Simulation summary

Cr(CO)6 adsorbed on hydroxylated α-cristobalite SiO2(101) with 4.9 single Si–OH groups per nm², molecularly adsorbed at 0.61 per nm²
functional: RPBE-D3//r2SCAN+rVV10
remark: the same calculation in r2SCAN+rVV10 missed its lab check
adsorption energy (negative if bound): -0.46 eV

amorphous Si42C10O64 cell representing H-free SiOC with 9 at.% C, reaction Si-C + NH3 → Si-NH2 + H-C of one molecule with one Si-C bond, at one 1.97 Å bond picked as typical, with the attacked Si bonded to 3 O and 1 C, and the leaving C to 4 Si at angles of 100°, 110° and 111° to the bond, at the transition state
functional: r2SCAN+rVV10
remark: the glass is a bond-switching model
net Bader charge of the silicon atom under attack: 3.12 e
AIM charge on the departing carbon atom: -2.65 e
Bader charge q of the N from the incoming molecule: -1.43 e
Bader charge of the transferred hydrogen: 0.46 e

an isolated pair of neutral S and Lu atoms, lowest electronic state found, head-on collision, by centre-of-mass energy
functional: scalar-relativistic PBE0
remark: not checked against measurements
minimum approach distance at an energy of 1000 eV: 0.573 Å
minimum approach distance at an energy of 3000 eV: 0.4046 Å

wurtzite gallium mononitride in No. 186, gadolinium-on-gallium substitution, defect charge q = 0, n_def = 1 × 10^20 cm^-3, T = 300 K, RTA solution
functional: HSE06 (partly with r2SCAN force constants) + T-matrix and Boltzmann transport
remark: the same calculation in r2SCAN missed its lab check; from a small supercell, whose images affect the defect strongly
phonon frequency at 50% thermal conductivity accumulation: 2.9 THz
Λph at 50% cumulative κph: 140 nm